GaP (F-43m) with a substitutional selenium concentration of 1.5×10²¹ cm⁻³ (6.25% of the phosphorus sublattice), neutral dopants arranged periodically, fixed undoped r2SCAN cell, without spin-orbit interaction by r²SCAN (remark: not checked against measurements) → valence-band shift ΔEv relative to the undoped crystal, aligned at the host cores -0.112 eV, spectral weight PKm(k) of the valence band edge state 98 %, atom-projected weight of Se at the valence band edge EV 3.7 %, CBM energy of the doped crystal relative to the pristine CBM, after alignment at the host cores -0.124 eV, unfolded weight at the conduction band edge Ec 81 %, projection of the CBM state onto Se 5.2 %